Calculated properties

hybrid DFT (HSE06) predicts that Ga4IrFeY2 (space group Amm2) (remark: not the ground state) has an average DOS within approximately ±0.2 eV of the Fermi level of 0.364 states/eV per atom, a spin polarization near the Fermi level of -14.32 % and a largest local spin magnetic moment μ_spin of 3.093 μB.
GAM gives the (101) surface plane of TaHf2Ge2 (space group P4/mbm) (t_film = 9.8 Å) an average DOS within approximately ±0.2 eV of the Fermi level of 0.587 states/eV per atom.